DFT results

Q: What does DFT-HSE06 give for the Cu_Ga defect in wurtzite GaN (neutral defect with 2 unpaired electrons) (remark: its small supercell probably lowers the symmetry; rough, as its electronic state depends on the k-points)?
A: The on-site IFC of Cu (softest axis) is 8.1 eV/Å², the on-site force constant of Cu along the intermediate principal axis is 9.2 eV/Å² and the on-site force constant of Cu along the stiffest direction is 13.7 eV/Å².

Task: estimate the DFT-r2SCAN result for the Cu_i defect in diamond (C) (charge-neutral, 1 unpaired spin) (remark: rough, as its electronic state depends on the k-points; rough, as an atom is too loosely held to be harmonic; the force constants are rough).
Answer: on-site IFC of Cu (softest axis) 4.9 eV/Å², on-site force constant of Cu along the intermediate principal axis 33.3 eV/Å² and on-site force constant of Cu along the stiffest direction 71.1 eV/Å²